Calculated properties

According to r²SCAN, MgFe6Ge6 (P6/mmm) has an unscreened Drude plasma energy of 1.90 eV, a smallest eigenvalue of the unscreened plasma frequency tensor of 1.83 eV, a ħω of the lowest plasmon of 18.32 eV, a solar absorptance at zero transmittance of 45 %, a visible light transmittance of a 10 nm film of 23 % and a hyperbolic bandwidth of 0.00 eV.
At the r²SCAN level, HfPdRh2 (P4/mmm, tetragonal) shows an unscreened Drude plasma energy of 5.44 eV, a smallest eigenvalue of the unscreened plasma frequency tensor of 5.23 eV, a ħω of the lowest plasmon of 10.06 eV, a solar absorptance at zero transmittance of 42 %, a visible light transmittance of a 10 nm film of 26 % and a hyperbolic bandwidth of 0.00 eV.